DFT results

Within HSE06 ΔSCF on r2SCAN+rVV10 geometries, a C atom (in C9H17N2Zr; bonded to 3 H and N; one of 4 alike) of the adsorbed product of the step O-H* + ZrCp(NMe2)3 → O-Zr(C5H5)(NMe2)2* + HNMe2 on silanol-terminated SiO2 (α-cristobalite, (101) face) with 4.9 single ≡Si–OH sites per nm² (surface coverage 0.61 nm⁻²) (remark: not checked against measurements; the product may have lower forms) is found to have a C 1s BE shift vs. C bonded to 3 H and N in ZrCp(NMe2)3(g) of 0.40 eV.